We ran HSE06 on r2SCAN geometries on an O atom (bonded to 1 In and 2 Zn; 3.73 Å from the defect) at interstitial H (charge -1; as a hydroxyl; nearest metals Zn at 2.5 Å, In at 2.5 Å, Zn at 2.5 Å, Zn at 2.6 Å and In at 2.7 Å) in a-InGaZnO (In:Ga:Zn = 2:1:3) (remark: such values missed their lab check; a learned potential made the glass; it may ionize in a larger cell; metals trap two of the electrons, and in HSE06 such forms are almost never as stable as charge +1) and found that its ¹⁷O C_Q is 4.51 MHz.
When an O atom (bonded to 2 Ga and 1 Zn; 3.90 Å from the defect) at interstitial H (charge -1; as H on metal; nearest metals In at 1.8 Å, Zn at 1.9 Å, Zn at 2.5 Å, Zn at 3.0 Å and Zn at 3.0 Å) in a-InGaZnO (In:Ga:Zn = 1:3:6) is calculated with LAK on r2SCAN geometries (remark: such values missed their lab check; a learned potential made the glass; usually not the lowest form at this charge), the ¹⁷O C_Q is 4.45 MHz.
When an O atom (neighbours Zn at 1.92 Å (which has 5 O), In at 2.08 Å (5 O), In at 2.33 Å (6 O), In at 2.34 Å (3 O); 3.54 Å from the defect) at an O vacancy with one H 2.1 Å away (charge -1; as H on metal; the missing O was bonded to 3 In and 1 Zn; the metals nearest to the vacant site are In at 1.6 Å, In at 1.8 Å, Zn at 2.4 Å, In at 2.8 Å and In at 3.5 Å) in a-InGaZnO (In:Ga:Zn = 10:1:1) is calculated with LAK on r2SCAN geometries (remark: such values missed their lab check; a learned potential made the glass; it may ionize in a larger cell; metals trap two of the electrons, and in HSE06 such forms are almost never as stable as charge +1), the ¹⁷O C_Q is 1.87 MHz and the EFG asymmetry parameter η is 0.35.
We ran HSE06 on r2SCAN geometries on an O atom (bonded to 2 In, 1 Ga and 1 Zn at 1.99 to 2.24 Å) in a-InGaZnO (In:Ga:Zn = 3:2:1) (quenched sample no. 4, free of defects) (remark: such values missed their lab check; a learned potential made the glass) and found that its ¹⁷O C_Q is 2.27 MHz.